DFT results

| Formula | Case | Theory | Remark | Result |
|---|---|---|---|---|
| gas-phase dissociative ionization e⁻ + 4-FC6H4NH2 → C6H6N (SMILES Nc1cc[c]cc1) + F⁺ + 2 e⁻ | parent molecule: 4-fluoroaniline | B2GP-PLYP-D3(BJ)//ωB97X-D3(BJ) | this method's mean absolute error is over its lab check's limit | minimum energy thermochemically required for the reaction at 0 K 22.77 eV |
| [VOF4(OH)]²⁻(aq) | octahedral, S = 0 | ωB97M-V/SMD//B3LYP-D4 with no outer waters | - | intrinsic atomic orbital (IAO) charge of the V atom 1.60 e; average F ligand charge (IAO) -0.66 e; IAO charge on the oxo ligand -0.51 e; sum of IAO atomic charges over the OH ligand -0.43 e; IAO charge on the most positive H 0.386 e |
| clean tungsten (110) surface | reaction Mo(NtBu)2(NMe2)2 → Mo(NtBu)2(NMe2)* + NMe2* (Mo(NtBu)2(NMe2)2 = bis(tert-butylimido)bis(dimethylamido)molybdenum) at a full inhibitor layer of butanal (bound by butanal → C4H7O* + ½ H2; 4.0 per nm²), less one molecule per cell,, surface cell area 1.48 nm², p = 10 Pa | transition-state theory on r2SCAN+rVV10 | not checked against measurements; the inhibitors move aside, over an unknown barrier; the product can fall back, so it assumes a further step that takes 1 s; with estimated vibrations | log₁₀ of the net reaction rate per surface site (s⁻¹) at 150 °C, side reactions ignored -15.0; log₁₀ of the net reaction rate per surface site (s⁻¹) at 250 °C, side reactions ignored -13.5; log₁₀ of the net reaction rate per surface site (s⁻¹) at 350 °C, side reactions ignored -13.9 |
| germanium–bromine neutral-atom pair in isolation | lowest electronic state obtained, classical binary collision, repulsive part of the potential only, energy in the centre-of-mass frame | scalar-relativistic r2SCAN | not checked against measurements | σMT(E = 100 eV) 4.08 Å²; σMT(E = 300 eV) 2.50 Å²; σMT(E = 1000 eV) 1.39 Å²; σMT(E = 3000 eV) 0.723 Å² |
| N2 on 1L h-BN, free-standing | undissociated, 0.74 molecules/nm² | r2SCAN+rVV10 | - | shortest nonbonded N···B distance between adsorbate N and surface B 3.32 Å; largest Δr(N–N) upon adsorption 0.001 Å |
| OH-terminated amorphous Al2O3 (7.2 OH nm⁻²) | reaction [C6H6N]* + WF6 → F* + [C6H6N]WF5 at a full inhibitor layer of aniline (bound by aniline + OH* → C6H6N* + H2O; 4.5 per nm²), surface cell area 1.11 nm², p = 10 Pa | transition-state theory on optB88-vdW//r2SCAN+rVV10 | not checked against measurements; from a constrained structure, not a true saddle; one patch of a glass that a learned potential made; the slab has a lower form; the top may be a constrained point on the way into the layer; with estimated vibrations | Arrhenius activation energy for reaction from the adsorbed state (400 °C) 1.70 eV; log10 of the first-order rate constant for reaction of the adsorbed species, in s⁻¹, at 400 °C -1.7; decadic logarithm of the reaction probability per incident molecule at 400 °C -15.1 |
| gallium zinc oxide (amorphous, 5 Ga per 1 Zn) | 12 Zn atoms, pristine, quenched model 1 | r2SCAN with semicore states | such values missed their lab check; a learned potential made the glass | average magnitude of the ⁶⁷Zn quadrupole coupling constant C_Q over all Zn atoms 22.2 MHz; average absolute nuclear quadrupole coupling constant (C_Q) of ⁶⁷Zn for the 7 sites with 4-fold oxygen coordination 24.5 MHz; average absolute nuclear quadrupole coupling constant (C_Q) of ⁶⁷Zn for the 5 sites with 5-fold oxygen coordination 18.9 MHz |
| polar orthorhombic (space group No. 29, Pca2_1) ZrO2 containing Ta on 12.5% of cation sites and compensating cation-site vacancies on 3.12% of cation sites | no applied stress, one quasirandom Zr27Ta4O64 supercell, single-domain homogeneous reversal by way of the T phase (P4_2/nmc) | r²SCAN | the same calculation in r2SCAN+rVV10 missed its lab check; real films switch at far lower fields | theoretical intrinsic coercivity from the steepest slope of the polarization-reversal path, forward 6.9 MV/cm; Ec,int from the path's maximum slope, backward direction 9.3 MV/cm |